Simulation summary

Within r²SCAN+rVV10, the etch step (*Si)(*SiH)2Si• + SF4(g) → (*Si)(*SiH)2SiF + SF3(g) (the dangling bond taking F from SF4) on Si(110), with one H on each top Si atom (1.25 nm² cell) is found to have a Si-F distance at the transition state (a bond that the reaction forms) of 2.31 Å, a scissile F–S bond length in the transition structure of 1.89 Å and a lower bound on the imaginary frequency of the transition state of 219 cm⁻¹.